DFT results

intermediate in the gas-phase exchange of ligands between Ni(CH3)Cl and Al(CH3)3 to give Ni(CH3)2 and Al(CH3)2Cl, triplet, with both the old and the new bonds
functional: ωB97X-D3(BJ)
Ni-Cl distance (bond that the reaction breaks): 2.39 Å
Ni-Cl Mayer bond order (bond that the reaction breaks): 0.46
Al-C distance (bond that the reaction breaks): 2.03 Å
Al-C Mayer bond order (bond that the reaction breaks): 0.78
Ni-C distance (bond that the reaction forms): 2.32 Å
Ni-C Mayer bond order (bond that the reaction forms): 0.35

transition state of the gas-phase ligand exchange NiH(tmeda)Cl + BH3 → NiH2(tmeda) + BH2Cl, singlet path; tmeda: tetramethylethylenediamine
functional: ωB97X-D3(BJ)
Ni-Cl distance (breaking bond): 2.25 Å
Ni-Cl Mayer bond order (breaking bond): 0.66
B-H distance (breaking bond): 1.29 Å
B-H Mayer bond order (breaking bond): 0.58
Ni-H distance (forming bond): 1.52 Å
Ni-H Mayer bond order (forming bond): 0.42